Computed values

ferroelectric orthorhombic hafnia, Ta on the Hf site next to Zr on the Hf site, charge -1, spin 1, about C1 symmetry, nucleus: Hf with 7 O at 2.05 to 2.23 Å, 3.42 Å from the atom with the most spin | PBEsol on HSE06 geometries (remark: hardly checked against measurements for such a metal; the electron may be partly the host's own; the isotropic part lacks core polarization) | ¹⁷⁷Hf isotropic hyperfine parameter a_iso 10.7 MHz | dipolar ¹⁷⁷Hf hyperfine coupling constant T (A∥ = a_iso + 2T) 0.26 MHz